CoCp2 adsorbed on bare Mo(110), coverage 0.89 per nm², intact | vdW-DF2 (remark: the same calculation in r2SCAN+rVV10 missed its lab check; partly dissociated, with a bond stretched by over 18%) | electronic adsorption energy ΔE_ads, exothermic negative -2.53 eV